{"formula": "aqueous cleavage of the Si-Si bond of Si(OH)-Si across the dimer of a nine-atom cage cut from Si(100) and capped with H (a cluster model of silicon) by F⁻", "case": "3 further explicit waters, etchant at 1 mol/L, associative path", "xc": "PBE0-D3(BJ)/SMD//B3LYP-D4", "remark": "this method missed its lab check; the change with temperature is unreliable", "log₁₀(k_TST/s⁻¹) per bond (80 °C, [etchant] = 1 M)": 4.3}
{"formula": "amorphous In-Ga-Zn oxide (In:Ga:Zn = 3:1:1)", "case": "O atom (bonded to 2 In and 1 Zn; 3.98 Å from the defect) at an O vacancy with one H 2.2 Å away (charge -1; as H on metal; the missing O was bonded to 2 In and 1 Zn; the metals nearest to the vacant site are In at 1.6 Å, Zn at 1.7 Å, In at 2.4 Å, Ga at 3.3 Å and In at 3.5 Å)", "xc": "DFT-r2SCAN", "remark": "such values missed their lab check; a learned potential made the glass; it may ionize in a larger cell; metals trap two of the electrons, and in HSE06 such forms are almost never as stable as charge +1", "¹⁷O NMR quadrupolar coupling parameter C_Q [MHz]": 3.70, "electric-field-gradient (EFG) asymmetry η": 0.54}
{"formula": "corundum (aluminium oxide)", "case": "C on the Al site complexed with Ge on the Al site (C_Al–Ge_Al), charge -1, spin 1/2, about C3 symmetry, nucleus: O with 3 Al at 1.84 to 1.93 Å and 1 Ge at 1.89 Å, 1.89 Å from the atom with the most spin, mean of 3 alike", "xc": "DFT-HSE06", "remark": "this charge is never the stable one", "l = 1 component of the spin population in the atom's PAW sphere [electrons]": 0.079}
{"formula": "gas-phase oxidative addition WCp2 + H2 → WH2Cp2", "xc": "transition-state theory with Eckart tunneling on r2SCAN-D4//ωB97X-D3(BJ)", "remark": "the same calculation in ωB97M-V missed its lab check on rates; spin-contaminated; needs a change of spin, so may be far slower; another path, which needs no crossing of spins, may set the rate; may be far slower at low pressure; strong spin-orbit coupling is left out", "log10 k (k in cm³ molecule⁻¹ s⁻¹, 100 °C, singlet path, high-pressure limit)": -17.0, "log10 k (k in cm³ molecule⁻¹ s⁻¹, 200 °C, singlet path, high-pressure limit)": -15.7, "log10 k (k in cm³ molecule⁻¹ s⁻¹, 300 °C, singlet path, high-pressure limit)": -14.7, "log10 k (k in cm³ molecule⁻¹ s⁻¹, 400 °C, singlet path, high-pressure limit)": -14.1}
{"formula": "amorphous In-Ga-O with In:Ga = 1:2", "case": "mean spectrum of 8 random O atoms, defect-free, quenched sample 7, 1 eV broadening, energy scale calibrated to ZnO's measured peak", "xc": "r2SCAN with a full core hole", "remark": "not checked against measurements; a learned potential made the glass", "O K-edge XANES peak height (absolute cross section, peak 1 of 2) [Mb]": 0.98, "σ_abs at O K-edge peak 2 of 2 [Mb]": 0.86}
{"formula": "amorphous Ga-Zn-O with Ga:Zn = 2:1", "case": "O atom (bonded to 2 Ga and 1 Zn; 3.14 Å from the defect) at interstitial H (charge -1; as a hydroxyl; nearest metals Ga at 2.4 Å, Ga at 2.6 Å, Ga at 2.9 Å, Zn at 3.0 Å and Ga at 3.1 Å)", "xc": "LAK on r2SCAN geometries", "remark": "such values missed their lab check; a learned potential made the glass; metals trap two of the electrons", "¹⁷O NMR quadrupolar coupling parameter C_Q [MHz]": -2.68}
{"formula": "4H-carborundum", "case": "P on the C site complexed with vanadium on the Si site, 4H polytype, charge 0, spin 1, on the quasi-cubic site of C and the quasi-cubic site of Si, about C3v symmetry", "xc": "DFT-HSE06", "summed spin population Σρ(C) [electrons]": 0.08, "summed spin population Σρ(P) [electrons]": 0.02, "summed spin population Σρ(Si) [electrons]": 0.13, "summed spin population Σρ(V) [electrons]": 1.77}
{"formula": "the reaction Al(acac)(CH3)* → Al(CH3)* + acac* on Ru(10-11)", "case": "acac: acetylacetonate", "xc": "optB88-vdW//rev-vdW-DF2", "remark": "the same calculation in rev-vdW-DF2 missed its lab check; the barrier may be too low, as DFT didn't follow the whole path", "forward barrier E_a,fwd, referenced to the adsorbed reactant [eV]": 1.19}
{"formula": "CH3CH2CH2CH3* → CH3CH2CH2CH2* + H*, Al/Cu-terminated θ-CuAl2(101)", "xc": "harmonic transition-state theory on RPBE//rev-vdW-DF2", "log10 of the reverse rate constant in s⁻¹ at 300 °C, per site at unit coverages": 0.1, "log₁₀ of the surface reaction probability per collision from the gas phase at 300 °C": -20.9}
{"formula": "the reaction CNH2* → NH2* + C* on Si/Ti-terminated Ti5Si3(0001)", "xc": "rev-vdW-DF2", "remark": "the program warned about an electronic state; a lower path, on which other bonds change too, may exist", "d(C–N) at the transition state for the bond being cleaved [Å]": 2.18, "imaginary frequency of the transition state (magnitude, rigid slab) [cm⁻¹]": 328, "ZPE correction to E_a,fwd [eV]": -0.11}
{"formula": "gaseous TiCl3I", "case": "name: trichloroiodotitanium", "xc": "binary-encounter-Bethe (BEB) theory on G0W0 levels//ωB97X-D3(BJ)", "remark": "not checked against measurements", "total electron-impact ionization cross section at the peak [Å²]": 18.6, "electron ionization (EI) cross-section peak energy [eV]": 66}
{"formula": "wurtzite GaN with Mg on 25% of the cation sites and Ge on 25% of the cation sites", "case": "stress-free, one quasi-random Ga24Mg12Ge12N48 cell, lowest unconstrained path found for polarization reversal in 48 formula units", "xc": "HSE06 on r2SCAN+rVV10 geometries", "calculated electronic band gap (at the transition state) [eV]": 2.42}
{"formula": "pristine (-111) facet of m-ZrO2", "case": "C atom (bonded to H and 2 C; one of 4 alike) of intact adsorbed MgCp2, coverage 0.75 per nm²", "xc": "HSE06 ΔSCF on r2SCAN+rVV10 geometries", "remark": "not checked against measurements; partly dissociated, with a bond stretched by over 18%", "C 1s core-level shift with respect to C bound to H, 2 C and Mg in gas-phase magnesocene [eV]": -0.89}
{"formula": "gas-phase ion-pair formation e⁻ + Mg(NHMe)(NEtMe) → Mg(NHMe)⁻ + NEtMe⁺ (rearranged) + e⁻", "xc": "PBE0-D3(BJ)//ωB97X-D3(BJ)", "remark": "not checked against measurements", "thermochemical onset at 0 K [eV]": 6.98}
{"formula": "a-SiO2 (1.4 free OH nm⁻²)", "case": "etch step (*O)3SiF + HF(g) + NH3(g) → (*O)2SiF2 + *OH + NH3(g) (HF breaking the Si-O back bond, with NH3 as the proton's relay), at the Si that starts bonded to F at 1.58, O at 1.62, O at 1.64 and O at 1.66 Å, whose 1.66 Å bond breaks, 1.45 nm² cell", "xc": "r2SCAN+rVV10", "remark": "this method missed its lab check on barriers; a barrierless path may exist; a higher saddle may lie on the way; one patch of a glass that a learned potential made; one site of one small amorphous model; the saddle covers only a later part of the step; the surface is metastable, as it has a lower form", "activation energy relative to the start of the reaction path [eV]": 0.02, "barrier height relative to the separated reactants [eV]": -1.70}
{"formula": "amorphous indium gallium zinc oxide with an atomic ratio of In:Ga:Zn = 1:4:1", "case": "O atom (neighbours Ga at 1.85 Å (which has 5 O), Ga at 1.87 Å (4 O), In at 2.27 Å (6 O)), defect-free, quenched sample 3, 1 eV broadening, energy scale calibrated to ZnO's measured peak", "xc": "r2SCAN with half a core hole", "remark": "such values missed their lab check; a learned potential made the glass", "O K-edge onset energy (σ = 0.25 Mb) [eV]": 532.04, "intensity-weighted mean energy of the O K-edge absorption (528–548 eV) [eV]": 538.94, "O K-edge XAS peak position (only peak) [eV]": 535.9}
{"formula": "polar orthorhombic (Pca21) HfO2 with Y on 6.25% of the cation sites and compensating vacancies on 1.56% of the O sites", "case": "(001) film at -3% biaxial strain, one quasi-random Hf30Y2O63 cell, lowest unconstrained path found for polarization reversal in 32 formula units", "xc": "r2SCAN+rVV10", "remark": "not checked against measurements; the path passes a structure below both polar states", "ferroelectric switching energy barrier [meV per formula unit]": 26.3}
{"formula": "O vacancy occupied by a single H atom in amorphous Al-Sn-Zn-O (Al:Sn:Zn = 1:2:4)", "xc": "DD-PBE0", "remark": "a learned potential made the glass; not checked against measurements", "spread (1σ) over sites in the reaction energy per H of H2 gas filling the vacancy, with charge 0 empty and +1 filled and the Fermi energy at the CBM [eV]": 0.46, "spread (1σ) over sites in the reaction energy per H of H2 gas filling the vacancy, with charge +2 empty and +1 filled and the Fermi energy at the CBM [eV]": 0.30}
{"formula": "SiH2I2* → SiHI2* + H* over Si-terminated CoSi2(111) in the presence of 0.7 iPr-DAD per nm²", "case": "1.49 nm² cell, iPr-dad: 1,4-diisopropyl-1,4-diazabutadiene", "xc": "harmonic transition-state theory on rev-vdW-DF2", "remark": "this method missed its lab check on clean surfaces' barriers; the saddle is mainly another motion than the bond's breaking", "log10 of the rate constant of the forward reaction in s⁻¹ at 200 °C": 8.9, "log10 of the rate constant of the forward reaction in s⁻¹ at 300 °C": 9.5, "log10 of the rate constant of the forward reaction in s⁻¹ at 400 °C": 9.9, "log10 of the reverse rate constant in s⁻¹ at 300 °C, per site at unit coverages": -1.9, "log10 of the reactive sticking coefficient at 300 °C, neglecting site blocking by the layer": -1.9}
{"formula": "amorphous Ga-Zn-O with Ga:Zn = 1:1", "case": "O atom (bonded to 2 Ga and 1 Zn; 2.53 Å from the defect) at an O vacancy (charge 0; the missing O was bonded to 1 Ga and 3 Zn; nearest metals Zn at 1.5 Å, Zn at 1.6 Å, Zn at 1.9 Å, Ga at 1.9 Å and Zn at 3.7 Å)", "xc": "DFT-r2SCAN", "remark": "not checked against measurements; a learned potential made the glass; with the core hole its sign may differ", "initial-state O 1s binding energy relative to the average for oxygen in the defect-free film [eV]": -0.15, "initial-state contribution to the O 1s binding energy shift, referenced to the same atom with no defect present [eV]": 0.37}
{"formula": "the gas-phase silylation Ti(CH3)2Cp2 + SiH4 → Ti(SiH3)(CH3)2Cp + CpH", "xc": "ωB97M-V//ωB97X-D3(BJ)", "remark": "not checked against measurements; part of the path wasn't followed, so the barrier may be higher", "ΔH‡ (298 K, singlet path, vs. separated reactants) [kJ mol⁻¹]": 215.6}
{"formula": "TS4 of In-As bond breaking in In(OH)2(H2O)-AsH2 (InAs cluster model) by the HF2⁻ anion in water", "case": "3 further explicit waters, etchant at 1 mol/L, a path on which the metal first binds the new group; at this point: In-As breaks", "xc": "ωB97M-V/SMD//B3LYP-D4", "remark": "the vibrations don't confirm a saddle", "In-As WBO (bond to leaving group)": 0.22, "intrinsic atomic orbital (IAO) charge of the departing arsenic [e]": 0.18}
{"formula": "boron monophosphide", "sg": "F-43m, no. 216", "case": "C on B's site at the coherent twin boundary on (111), a rotation twin, charge +1", "xc": "PBEsol on rescaled r2SCAN geometries (VASP)", "remark": "not checked against measurements; uncertain by about 0.005 eV from the potential step across the fault", "dopant segregation energy at the site closest to the fault plane, taken from the side of the polar fault with the lower dopant energy, negative values meaning segregation is favored [eV]": 0.041, "dopant segregation energy at the most favorable site near the fault, taken from the side of the polar fault with the lower dopant energy, negative values meaning segregation is favored [eV]": 0.014}
{"formula": "amorphous Ga-Zn oxide (Ga:Zn = 5:1)", "case": "O atom (neighbours Ga at 1.81 Å (which has 4 O), Ga at 1.90 Å (3 O), Zn at 1.96 Å (4 O); 3.1 Å from the defect) at an O vacancy (charge 0; the missing O was bonded to 3 Ga; nearest metals Ga at 1.5 Å, Ga at 1.5 Å, Ga at 2.4 Å, Ga at 2.9 Å and Ga at 3.3 Å)", "xc": "DFT-r2SCAN", "remark": "not checked against measurements; a learned potential made the glass; with the core hole its sign may differ", "initial-state O 1s binding energy relative to the average for oxygen in the defect-free film [eV]": -0.29, "initial-state contribution to the O 1s binding energy shift, referenced to the same atom with no defect present [eV]": -0.40}